an additional strontium atom in an amorphous SiBCN matrix containing 8% hydrogen (charge state +2, EF at midgap, averaged over the lowest-energy site of each cell) was studied in DD-PBE0 on r2SCAN geometries (remark: not checked against measurements; the glass is a bond-switching model; the guest binds to a flaw of the glass in some cells; the glass settled further in some cells), where its solution energy with a gas-phase Sr atom as reference equals -3.54 eV.

Within transition-state theory on r2SCAN+rVV10, an isolated Al adatom at the B-type step (triangular microfacet) on Ir(111) (remark: this method missed its lab check on barriers; the program warned about an electronic state) is found to have a rate constant k(25 °C) per path for hops along the step's lower edge of 3.4e+07 s⁻¹, a rate constant k(100 °C) per path for hops along the step's lower edge of 3.3e+08 s⁻¹, a rate constant k(250 °C) per path for hops along the step's lower edge of 4.4e+09 s⁻¹ and a rate constant k(400 °C) per path for hops along the step's lower edge of 1.8e+10 s⁻¹.

Within LAK on r2SCAN geometries, an In atom (bonded to 5 O at 2.09 to 2.24 Å) in amorphous In-Zn oxide (In:Zn = 2:1) (defect-free, quenched sample 3) (remark: such values missed their lab check, which had only other elements; a learned potential made the glass) is found to have a ¹¹⁵In nuclear quadrupole coupling constant (C_Q) of 196 MHz.

an O dangling bond (backed by two Hf) near the interface of amorphous HfO2 on monolayer MoS2 (1.2 Å into the amorphous HfO2 from interface 1, total charge 0, reaction: O-H → bare O + H on a nearby anion) was studied in HSE06+D3(BJ) + transition-state theory with a kT/h prefactor (remark: one path at one site in one model; not checked against measurements), where its log10 of the ZPE-corrected forward rate constant in s⁻¹ at 125 °C equals 2.5 and its log10 of the ZPE-corrected forward rate constant in s⁻¹ at 400 °C equals 7.0.

Within LAK on r2SCAN geometries, an O atom (bonded to 3 In at 2.05 to 2.15 Å) (the higher in coupling of 2 such) in amorphous In2O3 (defect-free, quenched sample 7) (remark: such values missed their lab check; a learned potential made the glass) is found to have a ¹⁷O quadrupolar coupling constant C_Q of 4.92 MHz.

Within r2SCAN with semicore states, an O atom (bonded to 1 Ga and 2 Zn at 1.82 to 1.98 Å) in amorphous InGaZnO_x (In/Ga/Zn molar ratio 5/1/6) (defect-free quenched configuration #6) (remark: such values missed their lab check; a learned potential made the glass) is found to have a ¹⁷O quadrupolar coupling constant C_Q of 3.99 MHz.

Within harmonic transition-state theory on optB88-vdW//rev-vdW-DF2, the reaction Cu(Me-amd)* → Cu* + Me-amd* on Al-terminated θ-CuAl2(001) (Me-amd: N,N'-dimethylacetamidinate) (remark: the same calculation in rev-vdW-DF2 missed its lab check on barriers; the surface itself rearranges; the saddle has no imaginary mode on a rigid slab) is found to have a log10 of the backward rate constant in site⁻¹ s⁻¹ at 300 °C and unit coverages of 7.8.

the vapor-phase conversion of NiCl2 and SiH2I2 into NiClI and SiH2ClI by exchange of ligands was studied in PBE0-D3(BJ)//ωB97X-D3(BJ) (remark: not checked against measurements), where its Δ‡H at 298 K (triplet PES, referenced to separated reactants) equals -3.4 kJ/mol.

Within a collision-limit estimate on r2SCAN-D4//PBE0-D3(BJ), the gas-phase reaction ZnMePh → ZnMe + Ph (remark: not checked against measurements) is found to have an upper bound on log10(k∞/s⁻¹) at 200 °C of -17.2, an upper bound on log10(k∞/s⁻¹) at 300 °C of -11.0 and an upper bound on log10(k∞/s⁻¹) at 400 °C of -6.6.

Within r2SCAN+rVV10, a Mo atom (in Cl4HMo; bonded to H and 4 Cl) of reacted MoOCl4 (split into Cl4Mo (on H) and O (on Si)) on 2×1-reconstructed Si(100) slab with both atoms of every dimer singly H-terminated (areal coverage of 0.85 per square nanometer) (remark: other products may be lower) is found to have a Mo–H bond length of 2.01 Å, a smallest bonded Mo–Cl distance of 2.24 Å, a length of the longest molybdenum–chlorine bond of 2.26 Å and a vertical offset Δz from the highest non-H atom of the pre-adsorption surface of 3.1 Å.

Within BEEF-vdW on rev-vdW-DF2 geometries, an ordered monolayer of the silanetriol C6H3F5O3Si (O-H* + R-Si(OH)3 → O-Si(OH)2R* + H2O, R = pentafluorophenyl) on 4H-SiC(0001), with one OH on each top Si atom (3.49 molecules per nm², 2 per cell) (remark: this kind of calculation missed its lab check; on the hexagonally stacked one of this polytype's two terraces; such changes were mostly too negative; the silanes aren't cross-linked; the uncoated slab has two close forms, which differ in work function) is found to have a work function change upon coating (vacuum level shift, no band bending) of 1.30 eV.

The band of the in-plane vibration of H bonded to three Rh (the higher in wavenumber of 2 such; 5 modes per cell) at the reacting site before the step SiH3* → SiH2* + H* (earlier: SiH4 dissociates at its bond to H) on bare Rh(111) surface (simulation cell of 1.0 nm²) was studied in GGA-PBEsol (remark: such values missed their lab check in r2SCAN+rVV10; two H had left the Si atom beforehand, which the equation doesn't show), where its intensity-weighted harmonic frequency ΣI_iω_i/ΣI_i equals 779 cm-1.

the sublimation Ba2(C9H19N4)4(s) → Ba2(C9H19N4)4(g) (C9H19N4 has SMILES CC(=CC(C)=NN(C)C)[N-]N(C)C) (crystalline molecular solid, P-1 symmetry, primitive-cell Z = 1) was studied in rev-vdW-DF2 (remark: this method missed its lab check on differences between like compounds; this functional's sublimation energies depend on the pseudopotentials), where its ΔE_sub (static, no vibrations) equals 229.4 kJ/mol, its enthalpy of sublimation at 298 K equals 226.1 kJ/mol, its rigid-molecule static sublimation energy (in-crystal molecular geometry) equals 245.1 kJ/mol and its ΔE_relax (isolated molecule, crystal geometry → optimized geometry) equals -15.6 kJ/mol.

A Zn atom (bonded to 4 O; 3.34 Å from the defect) at an O vacancy holding two H (charge +2; as one H on metal and a hydroxyl; the missing O was bonded to 1 In, 1 Ga and 1 Zn; nearest metals Zn at 1.9 Å, Ga at 2.1 Å, In at 2.9 Å, Ga at 3.3 Å and Ga at 3.3 Å) in amorphous In-Ga-Zn oxide (In:Ga:Zn = 1:2:1) was studied in r²SCAN (remark: not checked against measurements; a learned potential made the glass; without the cell's charged background, about 0.2 eV higher per unit of positive charge; with the core hole its sign may differ), where its initial-state zinc 1s core-electron binding energy minus its mean value in the film without defects equals 0.31 eV and its change in the atom's initial-state Zn 1s binding energy on introducing the defect equals 0.99 eV.

gaseous Ga(OOH)F2 was studied in ωB97X-D3(BJ), where its total dipole moment equals 2.15 D.

The etch step (*C)2CH2 → the surface without it + CH2(g) (CH2 leaving; once the site has reacted with 1 H2) on H-terminated diamond(111), one H per top-layer C atom (in-plane cell area of 0.88 nm²) was studied in r2SCAN+rVV10 (remark: this method missed its lab check on desorption), where its reaction energy for infinitely separated products equals 3.70 eV.